First-principles data

LAK on r2SCAN geometries predicts that an O atom (bonded to 2 In and 1 Ga; 3.93 Å from the defect) at interstitial H (charge -1; as H on metal; nearest metals Zn at 1.6 Å, Zn at 1.7 Å, In at 3.2 Å, In at 3.2 Å and Ga at 3.3 Å) in a-InGaZnO₄ (remark: such values missed their lab check; a learned potential made the glass; usually not the lowest form at this charge) has a quadrupole coupling C_Q of ¹⁷O of 4.11 MHz.